First-principles data

PBE gives Hf2CoNi2PtSi4 (space group Cm) (remark: doubtful: it includes the strain energy of another functional's geometry) a formation enthalpy of -0.74 eV/atom.
SevenNet-l3i5 (machine-learned potential) predicts that Al6AsP2Sb3 (space group Cm) has a formation enthalpy of -0.32 eV/atom.
LDA gives ordered Ga0.5AlIn0.5O3 (space group No. 146) a formation enthalpy of -2.67 eV/atom.
r²SCAN predicts that ordered Sc0.8Al0.2N (space group No. 12) (remark: doubtful: it includes the strain energy of another functional's geometry) has a formation enthalpy of -1.99 eV/atom.
PET-OMat-S (machine-learned potential) predicts that SnSi2Ge3 (space group No. 156) has a formation enthalpy of 0.08 eV/atom.
PET-OMat-S (machine-learned potential) gives BaMg2Tl (space group No. 225) a formation enthalpy of -0.11 eV/atom.
LDA predicts that Sc2Ge2Se5 (space group P-3m1) (remark: doubtful: it includes the strain energy of another functional's geometry) has a formation enthalpy of -1.00 eV/atom.
r²SCAN gives Na4SiGeS5O (space group No. 8) (remark: doubtful: it includes the strain energy of another functional's geometry) a formation enthalpy of -1.29 eV/atom.
LDA predicts that ordered Al0.25Ga0.75Te0.5Se0.5 (space group No. 156) has a formation enthalpy of -0.44 eV/atom.
r²SCAN predicts that HfTaNbC3 (space group No. 44) has a formation enthalpy of -0.89 eV/atom.
r²SCAN predicts that FeNiB (space group Ima2) (remark: doubtful: it includes the strain energy of another functional's geometry) has a formation enthalpy of -0.20 eV/atom.
SevenNet-l3i5 (machine-learned potential) gives SnGeSi4O12 (space group No. 5) a formation enthalpy of -2.33 eV/atom.
SevenNet-l3i5 (machine-learned potential) gives ordered ZnIn0.5Ga0.5AlO4 (space group No. 12) a formation enthalpy of -2.10 eV/atom.
PBE predicts that half-Heusler NbFeSb has a formation enthalpy of -0.35 eV/atom.
PBEsol predicts that ordered Mg0.4Zn0.6O (space group No. 44) has a formation enthalpy of -1.97 eV/atom.
PW91 gives ScAlO3 (space group R3c) a formation enthalpy of -3.28 eV/atom.
r²SCAN predicts that HfTiSi4 (space group F222) has a formation enthalpy of -0.48 eV/atom.
TPSS gives W2MoCrN4 (space group No. 164) (remark: doubtful: it includes the strain energy of another functional's geometry) a formation enthalpy of -0.37 eV/atom.
PBEsol gives Na6AsPS4Se4 (space group No. 1) a formation enthalpy of -0.78 eV/atom.
LDA gives Ca3SnTa4O14 (space group R-3m) (remark: doubtful: it includes the strain energy of another functional's geometry) a formation enthalpy of -3.18 eV/atom.
vdW-DF2 gives C40 TaSi2 (remark: doubtful: it includes the strain energy of another functional's geometry) a formation enthalpy of -0.03 eV/atom. In experiments on TaSi2 (P6422), the formation enthalpy is -28 kcal/mol (298 K).
PBEsol predicts that β-Ge3N4 (remark: doubtful) has a formation enthalpy of -0.14 eV/atom. As measured, Ge3N4 (phase not stated) has a formation enthalpy of -15.1 kcal/mol (298 K).
WC gives NaCu4S2O2 (space group P3m1) (remark: doubtful: it includes the strain energy of another functional's geometry) a formation enthalpy of -0.39 eV/atom.
PBE gives AlN a formation enthalpy of -1.41 eV/atom. In experiments on it, the formation enthalpy is -318.4 kJ/mol (wurtzite, 300 K).
PET-OMat-S (machine-learned potential) gives IrCoCdSi (space group P4mm) a formation enthalpy of -0.28 eV/atom.
MACE-MPA-0 (machine-learned potential) gives ordered FeGe0.5Si0.5 (space group No. 4) a formation enthalpy of -0.28 eV/atom.
PBE predicts that IrCuAl2 (space group No. 67) has a formation enthalpy of -0.66 eV/atom.
PET-MAD-S 1.6 (machine-learned potential) gives TiPtGe2 (space group No. 31) a formation enthalpy of -0.48 eV/atom.
MACE-MPA-0 (machine-learned potential) gives CsCl-type HfOs a formation enthalpy of -0.71 eV/atom. In experiments on it, the formation enthalpy is -93.4 kJ/mol.
PET-MAD-S 1.6 (machine-learned potential) predicts that MgCd2SeTe2 (space group No. 156) has a formation enthalpy of -0.83 eV/atom.
LDA predicts that ordered Mg0.5Zn0.25Hg0.25S0.25Te0.75 (space group No. 25) has a formation enthalpy of -0.62 eV/atom.
r²SCAN gives ordered In0.375Al0.5Ga0.125As (space group No. 38) (remark: doubtful: it includes the strain energy of another functional's geometry) a formation enthalpy of -0.50 eV/atom.